crystal	system	method	remark	result
gaseous GeH3(iPr)	name: isopropylgermane	binary-encounter-Bethe (BEB) theory on G0W0 levels//ωB97X-D3(BJ)	not checked against measurements	total electron impact ionisation cross-section at 12 eV 0.257 Å²; total electron impact ionisation cross-section at 15 eV 1.87 Å²; total electron impact ionisation cross-section at 20 eV 5.22 Å²; total electron impact ionisation cross-section at 30 eV 9.90 Å²; total electron impact ionisation cross-section at 50 eV 13.3 Å²; total electron impact ionisation cross-section at 70 eV 13.7 Å²
gaseous InCl2(hfac)	name: dichloro(hexafluoroacetylacetonato)indium	binary-encounter-Bethe (BEB) theory on Hartree-Fock orbitals with an ωB97M-V threshold	not checked against measurements	total electron impact ionisation cross-section at 12 eV 0.151 Å²; total electron impact ionisation cross-section at 15 eV 1.37 Å²; total electron impact ionisation cross-section at 20 eV 4.55 Å²; total electron impact ionisation cross-section at 30 eV 11.3 Å²; total electron impact ionisation cross-section at 50 eV 19.0 Å²; total electron impact ionisation cross-section at 70 eV 22.0 Å²
gaseous CuCl(CO)	name: carbonylchlorocopper	binary-encounter-Bethe (BEB) theory on G0W0 levels//ωB97X-D3(BJ)	not checked against measurements	total electron impact ionisation cross-section at 12 eV 0.418 Å²; total electron impact ionisation cross-section at 15 eV 1.44 Å²; total electron impact ionisation cross-section at 20 eV 2.99 Å²; total electron impact ionisation cross-section at 30 eV 5.65 Å²; total electron impact ionisation cross-section at 50 eV 8.26 Å²; total electron impact ionisation cross-section at 70 eV 9.18 Å²
gaseous WO2Cl2	name: dichlorodioxotungsten	binary-encounter-Bethe (BEB) theory on Hartree-Fock orbitals with an ωB97M-V threshold	not checked against measurements	total electron impact ionisation cross-section at 12 eV 0.0135 Å²; total electron impact ionisation cross-section at 15 eV 0.495 Å²; total electron impact ionisation cross-section at 20 eV 2.83 Å²